Simulation summary

Within r²SCAN, Nb substituting for Y in M'-YTaO4 (P2/c) (1 in 4) is found to have a net magnetic moment of the simulation cell (spin only) of 2 μB.
Within HISS, VPd5 (Cmmm) is found to have a computed VBM–CBM gap of 0.00 eV.
Rhenium incorporated on the tin sublattice in Cu2ZnSnS4 (copper zinc tin sulphide) (I-42m, no. 121) (1 out of 5) was studied in r2SCAN+rVV10, where its substitutional energy equals 1.77 eV.
The (101) surface of Co₂InTi₂ (P4/mbm) (film thickness 10.7 Å) was studied in HISS (remark: doubtful: it includes the strain energy of another functional's geometry), where its γ_surf equals 2.22 J/m^2.
Within r²SCAN, Pb₁₀SSe₈Te (P1̄) (remark: doubtful) is found to have an average electron effective mass of 0.16 m₀.
Within HSE, an erbium dopant on a cadmium site (Er_Cd) in ilmenite CdO₃Sn (R3̄) (1 in every 8 substituted) (remark: doubtful) is found to have a computed max. energy gap near E_F of 2.714 eV, a net magnetic moment of the simulation cell (spin only) of 3 μB and a largest local magnetic moment (spin contribution) of 2.964 μB. Measurements on undoped CdO3Sn (ilmenite, R-3) find a band gap of 3.07 eV.
An oxygen dopant on a fluorine site (O_F) (next to 1 Ca and 2 V) in CaF₄V (I4₁md) (1 in every 16 substituted) was studied in HSE, where its a equals 7.033 Å, its unit-cell parameter c equals 6.766 Å, its average of the 3 shortest interatomic distances from the doping site equals 2.032 Å and its per-atom volume change ΔV/V_0 equals -1.945 %.
Within LAK, Hf₃N₈Sc₂Zr₃ (Fmmm) is found to have a D(E) averaged from about 0.4 eV below to about 0.4 eV above E_F of 0.282 states/eV per atom.
The (110) surface of VRh (P4/mmm) (3.8 Å film) was studied in GGA-PBEsol, where its computed VBM–CBM gap equals 0.00 eV.
As₃Ga₃In₃P₂Sb (P1) was studied in BEEF-vdW (remark: doubtful: it includes the strain energy of another functional's geometry), where its energy relative to the composition-weighted average of In₃Ga₃P₂Sb₄ and In₃Ga₃P₂As₄ in their C222 forms equals 8.019 meV per atom.
Sc3RuGa2Zn3 (P-62m) was studied in r2SCAN+SOC, where its formation enthalpy equals -0.48 eV per atom.
Within r2SCAN+D4, Bi substituting for Te (site 1 of 7) in Cd8SeTe7 (P3m1) (1 in 21) is found to have a substitutional energy of 2.14 eV.
Within r²SCAN, Heusler AlNi₂Ti is found to have an a of 5.847 Å, a volumetric mass density of 6.387 g/cc, a mean nearest-neighbour (NN) spacing of 2.532 Å and a smallest interatomic separation of 2.532 Å. In experiments on it, a = 5.85 Å (L2_1 (Heusler)) and the density is 6.38 g/cm³ (DO3).
Within HSE, a neutral Se vacancy in RbMnSe2 (I-4m2) (36-atom cell) is found to have a net magnetic moment of the simulation cell (spin only) of 38 μB and a largest local magnetic moment (spin contribution) of 4.337 μB.
Within TPSS, Al₃PtSn₂Sr₃ (P6̄2m) (remark: doubtful: it includes the strain energy of another functional's geometry) is found to have a formation enthalpy of -0.55 eV per atom.
Ge₂ScY (Pmc2₁) was studied in PET-MAD-S 1.6 (machine-learned potential), where its mean atomic volume equals 21.0 Å³/atom.
Au3Sn2Sb (C2/c) was studied in GGA-PBEsol, where its wavenumber of the lowest-lying optical phonon at the Brillouin zone centre (negative if imaginary) equals 38.93 cm^-1.
Within r²SCAN, a gallium dopant on a silicon site (Ga_Si) (6-fold site) in Ni₄Sc₂Si₄Zr (Immm) (1 in every 16 substituted) is found to have an a of 3.827 Å, a unit cell dimension b of 6.425 Å, a unit-cell parameter c of 12.62 Å, an average of the 6 shortest interatomic distances from the doping site of 2.414 Å and a per-atom volume change ΔV/V_0 of 0.522 %.
The (100) surface of Al₂ScSi (I4̄m2) (film thickness 7.7 Å) was studied in HSE, where its computed VBM–CBM gap equals 0.00 eV.
Within r²SCAN, an yttrium dopant on a barium site (Y_Ba) (9-fold site) in Al₅Ba₅P (P6̄m2) (1 in every 15 substituted) is found to have a D(E) averaged from about 0.4 eV below to about 0.4 eV above E_F of 0.388 states/eV per atom.
The (010) surface of Sn2GeSi (Pm) (14.8 Å film, hydrogen-capped) was studied in HSE, where its computed VBM–CBM gap equals 1.14 eV.
Within PET-MAD-S 1.6 (machine-learned potential), C₇Hf₃NbTa₃ (I4mm) is found to have a c44 of 117.9 GPa and a ν_VRH of 0.229.
Within HSE, Cd₅HgS₃Se₃ (Cm) is found to have a computed VBM–CBM gap of 1.46 eV.
A sheet of Pt₃S₅Se₅Ti₂ (Cm) (1 layer thick) was studied in r2SCAN+D3(BJ) (remark: doubtful), where its E_vac − E_CBM equals 5.16 eV.
The (001) surface of CaCdPd (Pnma) (film thickness 8.4 Å) was studied in r²SCAN, where its γ_surf equals 0.97 J/m^2.
Ta substituting for Ti in TiSi2 (P3212) (1 in 9) was studied in r²SCAN, where its substitutional energy equals 0.01 eV.
Ir₂Rh (P3̄m1) was studied in GGA-PBEsol, where its mean atomic volume equals 13.9 Å³/atom.
The (010) surface of AlTi₂ (Pnma) (film thickness 9.0 Å) was studied in MS-B86bl, where its computed VBM–CBM gap equals 0.00 eV.
Within DFT-LDA, a niobium dopant on a gallium site (Nb_Ga) (site 2 of 2) in beta-Ga₂Se₃ (Cc) (1 in every 12 substituted) is found to have a computed electronic gap between occupied and empty levels of 0.060 eV.
Within GGA-PBEsol, a neutral Li vacancy (6-fold site) in Li4SrBi2 (R-3m) (49-atom cell, from the pure elements) is found to have a defect formation enthalpy ΔH_f of 1.23 eV.
Within SevenNet-0+D3(BJ) (machine-learned potential), a gold dopant on an indium site (Au_In) in CuAu-ordered CuInS₂ (1 in every 8 substituted) is found to have a substitutional energy of 1.62 eV.
Within PET-OMat-S (machine-learned potential), Cs₃KSc₄Te₈ (Imm2) is found to have a bulk modulus B_0 of 29 GPa.